{"compound": "AgTlSe", "space_group": "Pnma", "method": "r²SCAN shifted to the HSE06 gap", "n∞": 3.48, "electronic contribution to the dielectric constant": 12.1, "real part of the complex refractive index at 589 nm": 4.49, "Δn (long-wavelength limit)": 0.189, "birefringence at 589 nm": 0.476, "direct absorption onset at α = 1 μm⁻¹ [eV]": 1.44}
{"compound": "ScN3O9", "space_group": "P2_1/c", "method": "r²SCAN+rVV10 shifted to the HSE06 gap", "n∞": 1.77, "electronic contribution to the dielectric constant": 3.12, "real part of the complex refractive index at 589 nm": 1.80, "Δn (long-wavelength limit)": 0.116, "birefringence at 589 nm": 0.122, "Abbe no.": 33}
{"compound": "C2HN3PbS", "space_group": "Pbca", "method": "r²SCAN shifted to the HSE06 gap with spin–orbit coupling", "n∞": 2.20, "electronic contribution to the dielectric constant": 4.83, "real part of the complex refractive index at 589 nm": 2.34, "Δn (long-wavelength limit)": 0.147, "birefringence at 589 nm": 0.171, "Abbe no.": 8.6}
{"compound": "orthorhombic SnLi4S4", "method": "r²SCAN shifted to the HSE06 gap", "n∞": 2.09, "electronic contribution to the dielectric constant": 4.38, "real part of the complex refractive index at 589 nm": 2.18, "Δn (long-wavelength limit)": 0.079, "birefringence at 589 nm": 0.101, "Abbe no.": 17}
{"compound": "HfBaTe3", "space_group": "Pnma", "method": "r²SCAN shifted to the HSE06 gap with spin–orbit coupling", "n∞": 4.13, "electronic contribution to the dielectric constant": 17.1, "real part of the complex refractive index at 589 nm": 3.63, "Δn (long-wavelength limit)": 1.668, "birefringence at 589 nm": 0.352, "direct absorption onset at α = 1 μm⁻¹ [eV]": 0.29}
{"compound": "Nb3Ba7O15", "space_group": "P1", "method": "r²SCAN shifted to the HSE06 gap", "n∞": 2.01, "electronic contribution to the dielectric constant": 4.06, "real part of the complex refractive index at 589 nm": 2.09, "Δn (long-wavelength limit)": 0.082, "birefringence at 589 nm": 0.141, "direct absorption onset at α = 1 μm⁻¹ [eV]": 2.32}
{"compound": "O1-NiO2", "method": "r²SCAN+U+rVV10 shifted to the HSE06 gap", "n∞": 2.98, "electronic contribution to the dielectric constant": 8.89, "real part of the complex refractive index at 589 nm": 3.38, "Δn (long-wavelength limit)": 0.667, "birefringence at 589 nm": 0.823, "direct absorption onset at α = 1 μm⁻¹ [eV]": 2.73}
{"compound": "RbZnNpS3", "space_group": "Cmcm", "method": "r²SCAN+rVV10 shifted to the HSE06 gap", "n∞": 2.23, "electronic contribution to the dielectric constant": 4.98, "real part of the complex refractive index at 589 nm": 2.40, "Δn (long-wavelength limit)": 0.215, "birefringence at 589 nm": 0.347, "direct absorption onset at α = 1 μm⁻¹ [eV]": 2.50}
{"compound": "V2TiSe4", "space_group": "Fdd2", "method": "r²SCAN shifted to the HSE06 gap", "n∞": 3.71, "electronic contribution to the dielectric constant": 13.8, "real part of the complex refractive index at 589 nm": 3.45, "Δn (long-wavelength limit)": 0.454, "birefringence at 589 nm": 0.566, "direct absorption onset at α = 1 μm⁻¹ [eV]": 1.41}
{"compound": "Sn3KAs3", "space_group": "Pnma", "method": "r²SCAN+rVV10 shifted to the HSE06 gap", "n∞": 3.61, "electronic contribution to the dielectric constant": 13.0, "real part of the complex refractive index at 589 nm": 4.58, "Δn (long-wavelength limit)": 0.106, "birefringence at 589 nm": 1.099, "direct absorption onset at α = 1 μm⁻¹ [eV]": 1.20}
{"compound": "BSeF", "space_group": "P3m1", "method": "r²SCAN+rVV10 shifted to the HSE06 gap", "n∞": 2.12, "electronic contribution to the dielectric constant": 4.49, "real part of the complex refractive index at 589 nm": 2.19, "Δn (long-wavelength limit)": 0.486, "birefringence at 589 nm": 0.550, "Abbe no.": 23}
{"compound": "benitoite-type SnBaSi3O9", "method": "r²SCAN shifted to the HSE06 gap", "n∞": 1.63, "electronic contribution to the dielectric constant": 2.66, "real part of the complex refractive index at 589 nm": 1.64, "Δn (long-wavelength limit)": 0.017, "birefringence at 589 nm": 0.017, "Abbe no.": 70, "measured": "refractive index 1.685 (pabstite, at 589 nm, in the basal plane)"}
{"compound": "RuTiBiO6", "space_group": "P312", "method": "r²SCAN shifted to the HSE06 gap", "n∞": 2.76, "electronic contribution to the dielectric constant": 7.62, "real part of the complex refractive index at 589 nm": 3.46, "Δn (long-wavelength limit)": 0.048, "birefringence at 589 nm": 0.582, "direct absorption onset at α = 1 μm⁻¹ [eV]": 1.74}
{"compound": "C2H2K2N8O5", "space_group": "Pnna", "method": "r²SCAN+rVV10 shifted to the HSE06 gap", "n∞": 1.85, "electronic contribution to the dielectric constant": 3.43, "real part of the complex refractive index at 589 nm": 1.97, "Δn (long-wavelength limit)": 0.097, "birefringence at 589 nm": 0.138, "direct absorption onset at α = 1 μm⁻¹ [eV]": 2.56}
{"compound": "Cr2HgO7", "space_group": "P3_2", "method": "r²SCAN+rVV10 shifted to the HSE06 gap", "n∞": 2.26, "electronic contribution to the dielectric constant": 5.11, "real part of the complex refractive index at 589 nm": 2.39, "Δn (long-wavelength limit)": 0.040, "birefringence at 589 nm": 0.035, "Abbe no.": 13}
{"compound": "C9H11IO3", "space_group": "P-1", "method": "r²SCAN+rVV10 shifted to the HSE06 gap", "n∞": 1.71, "electronic contribution to the dielectric constant": 2.92, "real part of the complex refractive index at 589 nm": 1.73, "Δn (long-wavelength limit)": 0.135, "birefringence at 589 nm": 0.149, "Abbe no.": 41}
{"compound": "ThLa2Se5", "space_group": "Pnma", "method": "r²SCAN+rVV10 shifted to the HSE06 gap", "n∞": 2.84, "electronic contribution to the dielectric constant": 8.05, "real part of the complex refractive index at 589 nm": 3.15, "Δn (long-wavelength limit)": 0.031, "birefringence at 589 nm": 0.063, "direct absorption onset at α = 1 μm⁻¹ [eV]": 2.40}
{"compound": "Ir2Ba3O9", "space_group": "R-3c", "method": "r²SCAN shifted to the HSE06 gap", "n∞": 2.40, "electronic contribution to the dielectric constant": 5.76, "real part of the complex refractive index at 589 nm": 2.79, "Δn (long-wavelength limit)": 0.095, "birefringence at 589 nm": 0.434, "direct absorption onset at α = 1 μm⁻¹ [eV]": 2.39}
{"compound": "IrSe2F", "space_group": "R3m", "method": "r²SCAN shifted to the HSE06 gap with spin–orbit coupling", "n∞": 2.96, "electronic contribution to the dielectric constant": 8.78, "real part of the complex refractive index at 589 nm": 3.54, "Δn (long-wavelength limit)": 0.675, "birefringence at 589 nm": 1.103, "direct absorption onset at α = 1 μm⁻¹ [eV]": 2.25}
{"compound": "FeTl5Cl8", "space_group": "F-43m", "method": "r²SCAN+U+rVV10 shifted to the HSE06 gap", "n∞": 1.93, "electronic contribution to the dielectric constant": 3.73, "real part of the complex refractive index at 589 nm": 2.07, "direct absorption onset at α = 1 μm⁻¹ [eV]": 2.31, "calculated absorption onset energy minus bandgap [eV]": 0.08, "direct absorption onset at α = 10 μm⁻¹ [eV]": 2.59}
{"compound": "Ac3CmZr4O14", "space_group": "R-3m", "method": "r²SCAN shifted to the HSE06 gap", "n∞": 2.01, "electronic contribution to the dielectric constant": 4.05, "real part of the complex refractive index at 589 nm": 2.05, "Δn (long-wavelength limit)": 0.006, "birefringence at 589 nm": 0.007, "Abbe no.": 43}
{"compound": "Ba2YNpO6", "space_group": "C2/m", "method": "r²SCAN shifted to the HSE06 gap", "n∞": 1.97, "electronic contribution to the dielectric constant": 3.87, "real part of the complex refractive index at 589 nm": 2.00, "Δn (long-wavelength limit)": 0.016, "birefringence at 589 nm": 0.018, "Abbe no.": 38}
{"compound": "Cs2HfB2O6", "space_group": "R-3m", "method": "r²SCAN+rVV10 shifted to the HSE06 gap", "n∞": 1.75, "electronic contribution to the dielectric constant": 3.07, "real part of the complex refractive index at 589 nm": 1.77, "Δn (long-wavelength limit)": 0.076, "birefringence at 589 nm": 0.080, "Abbe no.": 57}
{"compound": "GaFrSe2", "space_group": "C2/c", "method": "r²SCAN+rVV10 shifted to the HSE06 gap", "n∞": 2.14, "electronic contribution to the dielectric constant": 4.59, "real part of the complex refractive index at 589 nm": 2.24, "Δn (long-wavelength limit)": 0.138, "birefringence at 589 nm": 0.154, "Abbe no.": 16}